Calculated properties

LaCo2SiGe in I4mm / PBEsol / formation enthalpy: -0.7 eV per atom